DFT results

formula	space group	case	method	heat of formation [eV atom⁻¹]
Ca2Hg5Cd5O12H2Cl2	R3m, rhombohedral	-	HSE06+D3	-1.2
ordered Zr2.5Ti0.5N2	Cm, monoclinic	-	r²SCAN	-1.6
In2HgSe3S	R-3m, rhombohedral	without spin polarization	r2SCAN+rVV10	-0.6
CdHg8PbTl2Rb4S16	P1, triclinic	-	r2SCAN+rVV10	-0.5